amorphous InGaZnO4 of low density (5.53 g/cm³), O atom (bonded to 1 Ga and 3 Zn; to 1 Ga and 2 Zn without the defect; 2.78 Å from the defect) at an O vacancy (charge +2; the missing O was bonded to 1 In and 3 Zn; nearest metals Zn at 2.1 Å, In at 2.2 Å, Zn at 2.7 Å, Zn at 2.8 Å and Ga at 3.3 Å)
functional: DFT (r2SCAN)
remark: not checked against measurements; a learned potential made the glass; without the cell's charged background, about 0.2 eV higher per unit of positive charge; with the core hole its sign may differ
initial-state O 1s binding energy relative to the average for oxygen in the defect-free film: 0.33 eV
initial-state O 1s core-level shift (CLS) from the same atom's binding energy in the pristine structure: 0.68 eV